First-principles data

| Crystal | Space group | Case | Functional | Remark | Result |
|---|---|---|---|---|---|
| monoclinic Al2GaMoSc2 | C2/m, No. 12 | - | r2SCAN | - | E_f -0.49 eV/atom |
| Mg2Zn2S3Te | Amm2 | at 1 GPa | HSE06 | - | lattice parameter a 4.006 Å; lattice parameter b 8.105 Å; cell length c 11.44 Å; crystallographic density Dx 3.606 g cm⁻³; average distance from each atom to its closest neighbor 2.422 Å; distance from sulfur to the closest atom in its first coordination shell 2.373 Å |
| hexagonal AsCa2Li2P | P-6m2, No. 187 | - | PBEsol | - | me* 0.47 m0 |
| hexagonal CuGa3Mg3Pt2 | P-62m, No. 189 | - | r2SCAN | doubtful: the k-mesh, or the interpolation on it, may be too coarse | lattice parameter a 6.943 Å; cell length c 3.512 Å |